According to r²SCAN+rVV10 shifted to the HSE06 gap, C15H16N4O4 (C2221) has a RI at 589 nm (along a) of 2.07, a refractive index n<sub>b</sub> at 589 nm of 1.90 and an index of refraction for c-polarized light (589 nm) of 2.12.
According to r²SCAN+rVV10 shifted to the HSE06 gap, Ra2HfSe4 (I4/mmm) has a refractive index perpendicular to the c axis at 589 nm of 3.00 and an index of refraction for c-polarized light (589 nm) of 2.89.
At the r²SCAN level, monoclinic MnGe<sub>13</sub>Si<sub>17</sub>P (Pm) shows a V<sub>zz</sub>(Mn) of 9.64 ×10²¹ V/m², an electric field gradient asymmetry η at the manganese nucleus of 0.23, an unsigned quadrupole coupling constant (QCC) of Mn of 76.9 MHz, a highest ν<sub>NQR</sub>(Mn) of 22.8 MHz, a V<sub>zz</sub>(P) of -6.90 ×10²¹ V/m² and an electric field gradient asymmetry η at the phosphorus nucleus of 0.99.
According to r²SCAN, hexagonal Ti<sub>5</sub>In (P-62m) has a ħω_p (intraband, unscreened) of 2.51 eV, a lowest bulk plasmon energy of 14.62 eV, a plasmonic FOM (−Re ε/Im ε) at 633 nm of 0.08, a solar-weighted absorptance of an optically thick sample of 40 %, a daylight transmittance of a 10 nm film of 21 % and an average interband ε₂ between 800 and 2500 nm of 45.
At the r²SCAN+rVV10 shifted to the HSE06 gap level, monoclinic C<sub>4</sub>H<sub>4</sub>KN<sub>3</sub>O<sub>5</sub> (P2<sub>1</sub>/c) shows a n(0) of 1.65, a clamped-ion dielectric permittivity ε(∞) of 2.73, a refractive index at 589 nm of 1.68, a birefringence Δn at long wavelengths of 0.312, a birefringence (λ = 589 nm) of 0.334 and an Abbe number of 36.
According to r²SCAN, Ru2Rh4Pd (R-3m) has a bulk modulus B of 276 GPa.
At the r²SCAN level, orthorhombic Zr<sub>6</sub>Co<sub>5</sub>Ru (Cmmm) shows a second-order elastic constant C<sub>11</sub> of 232 GPa, a second-order elastic constant C<sub>12</sub> of 101 GPa, a second-order elastic constant C<sub>13</sub> of 93.3 GPa, a second-order elastic constant C<sub>22</sub> of 231 GPa, a second-order elastic constant C<sub>23</sub> of 92.0 GPa and a second-order elastic constant C<sub>33</sub> of 239 GPa.
According to r²SCAN+U, tetragonal manganese tetrafluoride (I4<sub>1</sub>/a) has a modulus of elasticity in shear of 19.3 GPa, an elastic modulus of 47.2 GPa, a ν of 0.22, a density ρ of 3.61 g/cm^3, a bulk modulus B of 16.1 GPa and a universal anisotropy of 5.0.